Computed values

Ag₅Au₇ (space group C2/m, no. 12) by DFT (r2SCAN) -> ρλ product along the least favorable axis 11.9 ×10⁻¹⁶ Ω m²
Ca₂Au₂InGa₃ (space group Cm, no. 8) by DFT (r2SCAN) -> B0 71 GPa